Simulation summary

orthorhombic CIN (#59), at p = 1.5 GPa by optB88-vdW -> average volume per atom 22.9 Å3/atom